compound  symmetry  case  theory  remark  result
zinc-blende GaSb  F$\bar{4}$3m, cubic  Nb incorporated on the Ga sublattice (Nb$_{\mathrm{Ga}}$)  DD-RSH-CAM  an unsure finite-size correction; spin-orbit coupling matters here, and is left out; less sure for a partly filled d or f shell  transition level above valence band (0/-1) 0.75 eV; transition level below conduction band (0/-1) 0.26 eV
GaAs(110) slab with 4.4 HBr per nm² adsorbed on its originally bare surface  -  simulation cell with a 1.35 nm² cross-section parallel to the surface  r²SCAN+rVV10  from a provisional projection  mean ICOHP of the intact back bonds to As before the modification (surface Ga bonded to 1 Br of the added atoms) -5.45 eV; mean ICOHP of the intact back bonds to As after the modification (surface Ga bonded to 1 Br of the added atoms) -4.96 eV